| Compound | Functional | Valence band offset (film relative to the substrate) [eV] | Conduction band offset (film relative to the substrate) [eV] |
|---|---|---|---|
| Fm-3m LaN(100) on R3c BiAlO3(11-20) | r²SCAN+rVV10 with HSE06 band edges | 2.21 | -0.824 |